Calculated properties

gaseous AlCl2(NC4H8), name: dichloro(pyrrolidino)aluminium by binary-encounter-Bethe (BEB) theory on G0W0 levels//ωB97X-D3(BJ) (remark: this method missed its lab check) -> maximum total ionisation cross section by electron impact 22.4 Å²
gaseous GaMe2(NiPr2), name: (diisopropylamido)dimethylgallium by binary-encounter-Bethe (BEB) theory on G0W0 levels//ωB97X-D3(BJ) (remark: this method missed its lab check) -> maximum total ionisation cross section by electron impact 30.1 Å²
gaseous ZnCpEt, name: (cyclopentadienyl)(ethyl)zinc by binary-encounter-Bethe (BEB) theory on G0W0 levels//ωB97X-D3(BJ) (remark: this method missed its lab check) -> maximum total ionisation cross section by electron impact 21.0 Å²
gaseous Mo(SiMe3)F5, name: pentafluoro(trimethylsilyl)molybdenum by binary-encounter-Bethe (BEB) theory on G0W0 levels//ωB97X-D3(BJ) (remark: not checked against measurements) -> maximum total ionisation cross section by electron impact 22.2 Å², E(σ<sub>max</sub>) for electron-impact ionization 92 eV